| crystal | symmetry | case | functional | remark | result |
|---|---|---|---|---|---|
| diamond cubic Si | Fd-3m | B on Si's site next to N on Si's site, charge 0, C3v symmetry, local vibrational mode: the 2nd highest of 2, 2-fold degenerate | HSE06 at r2SCAN's lattice | - | harmonic frequency calculated in the 64-atom host supercell with one k-point 668 cm-1 |
| amorphous SiO2 surface model (OH coverage = 4.1 nm⁻²) | - | band of the C-C stretch of CH bonded to two C and Hf (mixed with the skeletal bend at Hf bonded to five C, two N and O; the lower in wavenumber of 2 such; one mode per cell) at the reacting site before the step O-H* + O-Hf(C5H5)(NMe2)2* → (O)2Hf(C5H5)(NMe2)* + HNMe2 (earlier: HfCp(NMe2)3 binds at O-H and loses NMe2 as HNMe2), cell area 1.5 nm² | GGA-PBEsol | such values missed their lab check in r2SCAN+rVV10; one small patch, and a learned potential made the glass | harmonic wavenumber 1135 cm-1 |